DFT results

trigonal LuInPbCl6 [P312] was studied in PBEsol, where its orientationally averaged effective hole mass (harmonic average) equals 1.759 m0. CSe2 [P42/mnm] (at 1.5 GPa) was studied in HSE06+D3(BJ) (remark: doubtful), where its orientationally averaged effective hole mass (harmonic average) equals 0.617 m0. Within r2SCAN, trigonal BaPtTeS6 [P312] is found to have an orientationally averaged effective hole mass (harmonic average) of 1.577 m0, a Hill-averaged shear modulus GH of 18.15 GPa, a Young's modulus (Voigt–Reuss–Hill average) of 48.41 GPa, a second-order elastic constant C11 of 91.38 GPa and a second-order elastic constant C12 of 47.58 GPa. triclinic C6H4ClN3 [P-1] (at p = 1 GPa) was studied in rVV10 (remark: doubtful), where its orientationally averaged effective hole mass (harmonic average) equals 4.291 m0. Within r²SCAN+D3(BJ), triclinic C8H14O4 [P1] (at p = 1 GPa) is found to have an orientationally averaged effective hole mass (harmonic average) of 3.159 m0. InGa2Al3P6 [R3] was studied in MS1, where its orientationally averaged effective hole mass (harmonic average) equals 0.333 m0. Within PBEsol, trigonal barium zincate (BaZnO2) [P3_121] (uniaxially strained by +1% along [0001]) is found to have an orientationally averaged effective hole mass (harmonic average) of 2.263 m0, a strain energy of 0.391 meV per atom and an axial stress under uniaxial loading (tensile positive) of 0.820 GPa. Within rev-vdW-DF2, C6Cl6 [P21/c] (remark: doubtful) is found to have an orientationally averaged effective hole mass (harmonic average) of 1.911 m0. monoclinic Mg4CdSnS6 [P2/m] (lattice parameters set to Mg4CdZnS6 values) was studied in BLYP, where its orientationally averaged effective hole mass (harmonic average) equals 0.587 m0. triclinic ordered CdSe0.5S0.25Te0.25 [P1] (ordered P1 structure with 80% unlike-atom pairs) was studied in r2SCAN, where its orientationally averaged effective hole mass (harmonic average) equals 0.294 m0 and its energy relative to the ordered Cm structure equals -6.642 meV per atom. Al2TeSe [P63mc] was studied in r²SCAN+D3(BJ), where its orientationally averaged effective hole mass (harmonic average) equals 0.436 m0. Within WC, Ca2SO [Pmma] (remark: doubtful) is found to have an orientationally averaged effective hole mass (harmonic average) of 0.365 m0.